Simulation summary

Within MACE-MPA-0 (machine-learned potential), SrAl2SnO6 in R32 (remark: without LO-TO splitting) is found to have a highest-frequency Γ mode without LO–TO splitting of 753 cm-1.